DFT results

4H-SiC [P63mc], Mn on Si's site, 4H polytype, charge -1, spin 2, on the quasi-cubic site of Si, about Cs symmetry, nucleus: Si with 4 C at 1.83 to 1.90 Å, 3.09 Å from the atom with the most spin, mean of 2 alike, the higher in isotropic coupling's size of 2 such | DD-PBE0 on HSE06 geometries (remark: the isotropic part lacks core polarization) | ²⁹Si isotropic hf coupling (Axx + Ayy + Azz)/3 -8.74 MHz | A_dip(²⁹Si) (A∥ = A_iso + 2A_dip) -0.64 MHz
Si, B on a lattice site neighboring Au on a lattice site (B_{Si}–Au_{Si}), charge +1, spin 1/2, about C3v symmetry, nucleus: Si with 4 Si at 2.35 to 2.38 Å, 6.2 Å from the atom with the most spin, mean of 3 alike | DD-PBE0 on HSE06 geometries (remark: sensitive to the k-mesh; the isotropic part lacks core polarization) | ²⁹Si isotropic hf coupling (Axx + Ayy + Azz)/3 -9.30 MHz | A_dip(²⁹Si) (A∥ = A_iso + 2A_dip) -3.64 MHz
β-Si₃N₄ [P6₃/m], H in an interstitial position neighboring a N vacancy (Hᵢ–V_{N}), charge +1, spin 1/2, on the N site with 3 Si at a mean 1.73 Å, about Cs symmetry, nucleus: Si with 1 H at 1.54 Å and 3 N at 1.70 to 1.71 Å, 3.38 Å from the atom with the most spin | HSE06 (remark: this charge is never the stable one; the isotropic part lacks core polarization) | ²⁹Si isotropic hf coupling (Axx + Ayy + Azz)/3 -251 MHz | A_dip(²⁹Si) (A∥ = A_iso + 2A_dip) -23.4 MHz